| Crystal | Space group | System | Method | Remark | Result |
|---|---|---|---|---|---|
| Al3As2Sb | Imm2 | (100) surface, 10.3 Å film | GGA-PBEsol | - | surface energy σ 0.71 J/m² |
| InCl | Cmcm | neutral Cl vacancy, 24-atom cell, In-rich | r2SCAN meta-GGA | - | energy of formation 1.31 eV |
| HfO₂ (hafnium oxide) | - | slab model of the (100) surface, ~10 Å thick, outermost O replaced by Se | HSE06@PBE | - | calculated smallest direct gap 1.858 eV |
| AgCu3O2 | R-3m | - | GGA-PBE | doubtful | modulus of rigidity (Hill average) 9.51 GPa; Hill-averaged Young's modulus 27.28 GPa; elastic stiffness c11 92.07 GPa; elastic stiffness c12 56.08 GPa; elastic stiffness c13 64.45 GPa; elastic stiffness c33 77.24 GPa |
| Ta3WN4 | Imm2 | (100) surface, 4.4 Å film | r2SCAN meta-GGA | - | surface energy σ 3.15 J/m² |
| Na₂TaNbO₆ (sodium tantalum niobium oxide) | R3 | - | GGA-PBE | - | calculated energy band gap 2.66 eV |
| SnSi₃CGe₃ | Pm | - | DFT-LDA | - | bulk modulus B_0 87 GPa |
| Li₉Si₄ (lithium silicide) | P6₃/mmc | - | PET-OMat-S (machine-learned potential) | - | modulus of rigidity (Hill average) 29.60 GPa; Hill-averaged Young's modulus 70.71 GPa; elastic stiffness c11 80.64 GPa; elastic stiffness c12 31.87 GPa; elastic stiffness c13 -0.77 GPa; elastic stiffness c33 125.5 GPa |